Q: What does ωB97X-D3(BJ) give for the gas-phase oxidative addition CoCp(CO) + SiH4 → CoH(SiH3)Cp(CO)?
A: The net charge on the Co atom in reactant 1 by Hirshfeld partitioning is 0.15 e, the R_Si–H (reacting bond in reactant 2) is 1.48 Å, the Si–H Mayer bond order in the second reactant (reacting bond) is 0.96 and the Hirshfeld charge of the silicon atom in the second reactant is 0.29 e.